{"compound": "free pair of neutral beryllium and iridium atoms", "system": "lowest electronic state found, relative to the separate atoms", "method": "scalar-relativistic ωB97M-V", "remark": "not checked against measurements", "interaction energy (0.15 Å apart) [eV]": 8966.3, "interaction energy (0.2 Å apart) [eV]": 4942.0, "interaction energy (0.25 Å apart) [eV]": 3017.3, "interaction energy (0.3 Å apart) [eV]": 1977.9, "interaction energy (0.35 Å apart) [eV]": 1348.2, "interaction energy (0.4 Å apart) [eV]": 940.9}
{"compound": "free pair of neutral technetium and iridium atoms", "system": "lowest electronic state found, relative to the separate atoms", "method": "scalar-relativistic r²SCAN", "remark": "not checked against measurements", "interaction energy (0.8 Å apart) [eV]": 672.8, "interaction energy (0.9 Å apart) [eV]": 396.3, "interaction energy (1 Å apart) [eV]": 236.3}
{"compound": "free pair of neutral calcium and tantalum atoms", "system": "lowest electronic state found, relative to the separate atoms", "method": "scalar-relativistic ωB97M-V", "remark": "not checked against measurements", "interaction energy (0.7 Å apart) [eV]": 613.3, "interaction energy (0.8 Å apart) [eV]": 367.3, "interaction energy (0.9 Å apart) [eV]": 225.7}
{"compound": "free pair of neutral hydrogen and mercury atoms", "system": "lowest electronic state found, relative to the separate atoms", "method": "scalar-relativistic Hartree-Fock", "remark": "not checked against measurements", "interaction energy (0.7 Å apart) [eV]": 45.60, "interaction energy (0.8 Å apart) [eV]": 27.32, "interaction energy (0.9 Å apart) [eV]": 16.57, "interaction energy (1 Å apart) [eV]": 9.999, "interaction energy (1.1 Å apart) [eV]": 5.897, "interaction energy (1.2 Å apart) [eV]": 3.322}
{"compound": "free pair of neutral sodium and antimony atoms", "system": "lowest electronic state found, relative to the separate atoms", "method": "scalar-relativistic MP2", "remark": "not checked against measurements", "interaction energy (0.2 Å apart) [eV]": 10075.8, "interaction energy (0.25 Å apart) [eV]": 6203.9, "interaction energy (0.3 Å apart) [eV]": 4109.4, "interaction energy (0.35 Å apart) [eV]": 2867.3, "interaction energy (0.4 Å apart) [eV]": 2043.8, "interaction energy (0.45 Å apart) [eV]": 1473.3}
{"compound": "free pair of neutral lithium and scandium atoms", "system": "lowest electronic state found, relative to the separate atoms", "method": "scalar-relativistic LDA", "remark": "not checked against measurements", "interaction energy (0.07 Å apart) [eV]": 8108.7, "interaction energy (0.1 Å apart) [eV]": 4815.5, "interaction energy (0.125 Å apart) [eV]": 3401.0, "interaction energy (0.15 Å apart) [eV]": 2530.5, "interaction energy (0.2 Å apart) [eV]": 1542.9, "interaction energy (0.25 Å apart) [eV]": 1005.8}
{"compound": "free pair of neutral nitrogen and aluminum atoms", "system": "lowest electronic state found, relative to the separate atoms", "method": "scalar-relativistic r²SCAN", "remark": "not checked against measurements", "interaction energy (0.7 Å apart) [eV]": 88.97, "interaction energy (0.8 Å apart) [eV]": 57.35, "interaction energy (0.9 Å apart) [eV]": 37.28, "interaction energy (1 Å apart) [eV]": 23.22, "interaction energy (1.1 Å apart) [eV]": 13.21, "interaction energy (1.2 Å apart) [eV]": 6.460}
{"compound": "free pair of neutral sodium and potassium atoms", "system": "lowest electronic state found, relative to the separate atoms", "method": "scalar-relativistic r²SCAN", "remark": "not checked against measurements", "interaction energy (1.5 Å apart) [eV]": 10.13, "interaction energy (1.6 Å apart) [eV]": 7.063, "interaction energy (1.8 Å apart) [eV]": 3.567, "interaction energy (2 Å apart) [eV]": 1.889, "interaction energy (2.2 Å apart) [eV]": 0.997, "interaction energy (2.4 Å apart) [eV]": 0.457}
{"compound": "free pair of neutral nickel and tungsten atoms", "system": "lowest electronic state found, relative to the separate atoms", "method": "scalar-relativistic CCSD(T)", "remark": "not checked against measurements; lacks spin-orbit coupling, which matters here; less sure, as one determinant describes the pair poorly", "interaction energy (1 Å apart) [eV]": 134.1, "interaction energy (1.1 Å apart) [eV]": 79.42, "interaction energy (1.2 Å apart) [eV]": 46.85, "interaction energy (1.6 Å apart) [eV]": 4.293, "interaction energy (2 Å apart) [eV]": -1.403}
{"compound": "free pair of neutral helium and yttrium atoms", "system": "lowest electronic state found, relative to the separate atoms", "method": "scalar-relativistic r²SCAN", "remark": "not checked against measurements", "interaction energy (2.2 Å apart) [eV]": 0.367, "interaction energy (2.4 Å apart) [eV]": 0.263, "interaction energy (2.6 Å apart) [eV]": 0.196, "interaction energy (2.8 Å apart) [eV]": 0.147, "interaction energy (3 Å apart) [eV]": 0.108, "interaction energy (3.25 Å apart) [eV]": 0.071}
{"compound": "free pair of neutral bromine and tungsten atoms", "system": "lowest electronic state found, relative to the separate atoms", "method": "scalar-relativistic MP2", "remark": "not checked against measurements; lacks spin-orbit coupling, which matters here", "interaction energy (1.8 Å apart) [eV]": 2.426, "interaction energy (2 Å apart) [eV]": -1.675, "interaction energy (2.2 Å apart) [eV]": -3.300}
{"compound": "free pair of neutral cadmium and osmium atoms", "system": "lowest electronic state found, relative to the separate atoms", "method": "scalar-relativistic ωB97M-V", "remark": "not checked against measurements; lacks spin-orbit coupling, which matters here", "interaction energy (1.8 Å apart) [eV]": 9.877, "interaction energy (2 Å apart) [eV]": 3.987, "interaction energy (2.2 Å apart) [eV]": 1.405, "interaction energy (2.4 Å apart) [eV]": 0.295, "interaction energy (2.6 Å apart) [eV]": -0.095}